First-principles data

Task: estimate the PET-MAD result for the (001) surface of Ca2Pd2Ag [Immm].
Answer: MLIP molecular adsorption energy of H2O (MLIP-relaxed structures) -0.91 eV